{"formula": "amorphous InGaO_x (In/Ga = 2/1)", "case": "In atom (bonded to 5 O and 1 H; to 6 O without the defect; 2.07 Å from the defect) at interstitial H (charge -1; as H on metal; nearest metals Ga at 1.6 Å, In at 2.1 Å, In at 2.6 Å, In at 3.2 Å and In at 3.5 Å)", "xc": "LAK on r2SCAN geometries", "remark": "such values missed their lab check, which had only other elements; a learned potential made the glass; usually not the lowest form at this charge; the sign means little, as η is near 1", "quadrupole coupling constant C_Q of ¹¹⁵In [MHz]": 243}
{"formula": "amorphous InGaO_x (In/Ga = 1/1)", "case": "In atom (bonded to 6 O at 2.07 to 2.38 Å), melt-quench model no. 7, without defects", "xc": "LAK on r2SCAN geometries", "remark": "such values missed their lab check, which had only other elements; a learned potential made the glass", "quadrupole coupling constant C_Q of ¹¹⁵In [MHz]": -157}
{"formula": "In2O3 in the amorphous state", "case": "In atom (neighbours O at 2.09, 2.19, 2.21, 2.22 and 2.29 Å; H at 1.87 Å; nearest metal In at 3.02 Å; 1.87 Å from the defect) at an O vacancy with one H 2.6 Å away (charge -1; as H on metal; the missing O was bonded to 4 In; the metals nearest to the vacant site are In at 1.8 Å, In at 2.1 Å, In at 2.3 Å, In at 3.0 Å and In at 3.9 Å)", "xc": "DFT (r2SCAN)", "remark": "such values missed their lab check, which had only other elements; a learned potential made the glass; it may ionize in a larger cell; metals trap two of the electrons, and in HSE06 such forms are almost never as stable as charge +1", "quadrupole coupling constant C_Q of ¹¹⁵In [MHz]": 234, "quadrupole asymmetry parameter η": 0.12}
{"formula": "amorphous In-Ga-Zn oxide (In:Ga:Zn = 3:2:1)", "case": "In atom (bonded to 6 O at 2.09 to 2.36 Å) (the lower in coupling of 2 such), defect-free, quenched sample 5", "xc": "r2SCAN with semicore states", "remark": "such values missed their lab check, which had only other elements; a learned potential made the glass", "quadrupole coupling constant C_Q of ¹¹⁵In [MHz]": -263}